First-principles data

1. Sn2Pb2SO3, sheet: GGA-PBEsol (remark: doubtful: it includes the strain energy of another functional's geometry) E_mix (reference: PbSnO2 and PbSnS2 sheets of the same type) 136.4 meV/atom